AcRuO3 in Pnma; r²SCAN+U; shear modulus 56 GPa; modulus of elasticity 151 GPa
Be3Ge2SiAs6 in #33; r²SCAN+rVV10; shear modulus 60 GPa; modulus of elasticity 144 GPa
RbBa2O(PO4) in #140; r2SCAN meta-GGA; shear modulus 35 GPa; modulus of elasticity 89 GPa
(NH4)3RbSn4Cl12 in #1; r²SCAN+rVV10; shear modulus 4 GPa; modulus of elasticity 11 GPa
BiTa3Te5 in #8; r²SCAN+D4; shear modulus 22 GPa; modulus of elasticity 56 GPa
Zr3O3N2 in #5; r2SCAN meta-GGA; shear modulus 63 GPa; modulus of elasticity 167 GPa
alpha-NaFeO2 in #166; r²SCAN+U; shear modulus 81 GPa; modulus of elasticity 200 GPa
Ir2Si3S3 in #148; r2SCAN meta-GGA; shear modulus 94 GPa; modulus of elasticity 232 GPa
CdZn7As8O28 in #1; DFT (PBEsol); shear modulus 32 GPa; modulus of elasticity 88 GPa
PbGd8O13 in #166; r2SCAN meta-GGA; shear modulus 49 GPa; modulus of elasticity 130 GPa
CaPtSiO5 in Pbam; r2SCAN meta-GGA; shear modulus 84 GPa; modulus of elasticity 217 GPa
BiB3O6 in #29; r²SCAN+rVV10; shear modulus 118 GPa; modulus of elasticity 283 GPa
PtGaSe in #14; r2SCAN meta-GGA; shear modulus 59 GPa; modulus of elasticity 152 GPa
Ba4N2I in #166; r²SCAN+rVV10; shear modulus 6 GPa; modulus of elasticity 17 GPa
Rb(HNO3)3(NO3) in R3; r²SCAN+rVV10; shear modulus 4 GPa; modulus of elasticity 10 GPa
PbTiSnO6 in #29; r²SCAN+rVV10; shear modulus 76 GPa; modulus of elasticity 199 GPa
Ni5PtZn2 in I4/mmm; r2SCAN meta-GGA; shear modulus 78 GPa; modulus of elasticity 207 GPa
TiV2MoO10 in P21; r²SCAN+rVV10; shear modulus 36 GPa; modulus of elasticity 84 GPa
Ag3Sb in #194; r2SCAN meta-GGA; shear modulus 18 GPa; modulus of elasticity 51 GPa
Cs2Ge2SiO7 in Pmn21; r²SCAN+rVV10; shear modulus 30 GPa; modulus of elasticity 78 GPa
Nb4O9(O2) in #1; r2SCAN meta-GGA; shear modulus 70 GPa; modulus of elasticity 179 GPa
MgIn6Ti(BO3)8 in R-3; r2SCAN meta-GGA; shear modulus 79 GPa; modulus of elasticity 205 GPa
PdGeSe in #198; r2SCAN meta-GGA; shear modulus 56.5 GPa; modulus of elasticity 145 GPa
CuVO3 in #2; r²SCAN+U; shear modulus 28 GPa; modulus of elasticity 75 GPa